DFT results

* Pd, (001) surface plane, film thickness 9.8 Å: SevenNet-0 (machine-learned potential) surface energy σ 1.24 J/m^2 [measured: Pd (fcc, Fm-3m): mean surface energy = 2.1 J/m²]
* GaAl3O6 (R-3), (11-20) surface plane, film thickness 7.3 Å: PBEsol surface energy σ 1.61 J/m^2
* SnGeSeTe (R3m), (010) surface plane, film thickness 8.4 Å: MACE-MPA-0 (machine-learned potential) surface energy σ 0.22 J/m^2
* LiZn3 (P63/mmc), (0001) surface plane, film thickness 4.4 Å: r2SCAN (remark: doubtful: it includes the strain energy of another functional's geometry) surface energy σ 0.85 J/m^2
* CoNiSi2 (Pmn21), (100) surface plane, film thickness 9.5 Å: PBE surface energy σ 1.98 J/m^2
* InP, (110) surface plane, film thickness 14.5 Å: r2SCAN (remark: doubtful: it includes the strain energy of another functional's geometry) surface energy σ 0.73 J/m^2 [measured: surface energy = 0.86 J/m² (single crystal, (110) face, indentation bend fracture)]
* In2GaAlAs4 (Cm), (010) surface plane, film thickness 6.3 Å: PET-OMAD-S (machine-learned potential) surface energy σ 0.62 J/m^2
* RuNiAl2 (P4/mmm), (110) surface plane, film thickness 4.2 Å: r2SCAN surface energy σ 2.27 J/m^2
* Fe2CoPd (P4/mmm), (110) surface plane, film thickness 3.8 Å: PET-OMat-S (machine-learned potential) surface energy σ 1.97 J/m^2
* CoCuSi4 (R-3m), (11-20) surface plane, film thickness 3.8 Å: SevenNet-0 (machine-learned potential) surface energy σ 1.01 J/m^2
* CoPd (C2/m), (001) surface plane, film thickness 17.5 Å: BLYP (remark: doubtful: it includes the strain energy of another functional's geometry) surface energy σ 1.17 J/m^2
* SnGeO4 (P21/c), (010) surface plane, film thickness 9.4 Å: r2SCAN (remark: doubtful: it includes the strain energy of another functional's geometry) surface energy σ 1.32 J/m^2
* epsilon-Au3In, (100) surface plane, film thickness 4.7 Å: LDA (VWN) (remark: doubtful: it includes the strain energy of another functional's geometry) surface energy σ 0.98 J/m^2
* NbSb2 (C2/m), (010) surface, 7.2 Å film: r2SCAN (remark: doubtful: it includes the strain energy of another functional's geometry) surface energy σ 1.31 J/m^2
* BAlN2 (Pmn21), (100) surface plane, film thickness 9.9 Å: PBEsol surface energy σ 0.94 J/m^2
* α-MoGe2, (100) surface plane, film thickness 9.5 Å: PBE surface energy σ 1.75 J/m^2